First-principles data

free pair of neutral sodium and platinum atoms, lowest-energy electronic solution found, vs. two non-interacting atoms by scalar-relativistic PBE0 (remark: not checked against measurements; lacks spin-orbit coupling, which matters here) → interaction energy (1.5 Å apart) 9.554 eV, interaction energy (1.6 Å apart) 5.767 eV, interaction energy (1.8 Å apart) 1.681 eV, interaction energy (2 Å apart) -0.420 eV, interaction energy (2.2 Å apart) -1.598 eV
free pair of neutral aluminum and rhenium atoms, lowest-energy electronic solution found, vs. two non-interacting atoms by scalar-relativistic Hartree-Fock (remark: not checked against measurements; lacks spin-orbit coupling, which matters here) → interaction energy (0.9 Å apart) 184.5 eV, interaction energy (1 Å apart) 119.4 eV, interaction energy (1.1 Å apart) 77.63 eV, interaction energy (1.2 Å apart) 51.27 eV, interaction energy (1.3 Å apart) 34.34 eV, interaction energy (1.4 Å apart) 22.90 eV
free pair of neutral titanium and bismuth atoms, lowest-energy electronic solution found, vs. two non-interacting atoms by scalar-relativistic CCSD(T) (remark: not checked against measurements) → interaction energy (1 Å apart) 201.4 eV
free pair of neutral germanium and antimony atoms, lowest-energy electronic solution found, vs. two non-interacting atoms by scalar-relativistic PBE0 (remark: not checked against measurements) → interaction energy (0.7 Å apart) 784.7 eV, interaction energy (0.8 Å apart) 479.6 eV, interaction energy (0.9 Å apart) 292.1 eV, interaction energy (1 Å apart) 179.5 eV, interaction energy (1.1 Å apart) 112.5 eV, interaction energy (1.2 Å apart) 71.85 eV